DFT results

non-crystalline silicon oxycarbide containing 9 atom % C but no H (simulation cell Si42C10O64), one CO molecule, energetically preferred site in one glass model, centered 3.15 Å from the nearest atom of the unperturbed network, closest approach C–O at 2.96 Å, guest at rest | r2SCAN+rVV10 (remark: the glass is a bond-switching model; for the intact gas, which may also react with the glass) | highest harmonic frequency of the guest (host atoms fixed): 2190 cm^-1 | 2nd highest guest harmonic frequency in the frozen-host approximation: 190 cm^-1 | 3rd highest harmonic eigenfrequency of the guest with the glass immobilised: 90 cm^-1 | 4th highest harmonic eigenfrequency of the guest with the glass immobilised: 60 cm^-1 | 5th highest harmonic eigenfrequency of the guest with the glass immobilised: 50 cm^-1 | 6th highest harmonic eigenfrequency of the guest with the glass immobilised: 40 cm^-1
the gas-phase abstraction SiBr4 + H → SiBr3 + HBr | transition-state theory with Eckart tunneling on ωB97M-V//ωB97X-D3(BJ) | base-10 logarithm of the high-pressure-limit probability of reaction per collision at 100 °C: -8.5 | base-10 logarithm of the high-pressure-limit probability of reaction per collision at 200 °C: -7.0 | base-10 logarithm of the high-pressure-limit probability of reaction per collision at 300 °C: -6.0 | base-10 logarithm of the high-pressure-limit probability of reaction per collision at 400 °C: -5.3
the reaction TiBr4* + Si* → TiBr3* + SiBr* on Si-terminated C54-TiSi2(111) precovered with 8.8 Si per nm², 1.36 nm² cell | harmonic transition-state theory on r2SCAN+rVV10//rev-vdW-DF2 (remark: the same calculation in rev-vdW-DF2 missed its lab check on clean surfaces' barriers; may be too fast, as any rise to the separated fragments isn't counted) | common logarithm of the rate constant of the forward reaction in s⁻¹ per site, at 200 °C and unit coverages: 4.7 | common logarithm of the rate constant of the forward reaction in s⁻¹ per site, at 300 °C and unit coverages: 6.0 | common logarithm of the rate constant of the forward reaction in s⁻¹ per site, at 400 °C and unit coverages: 7.0
cubic InP (space group F-43m, #216), point defect Ti_In | r2SCAN+rVV10 | Bader charge on Ti for defect charge state q = +1: 1.65 e | Bader charge on Ti for defect charge state q = 0: 1.54 e